Computed values

According to DFT-PBE, tungsten triselenide (space group P-42$_{1}$m) has a cell volume per atom of 43.6 Å³/atom.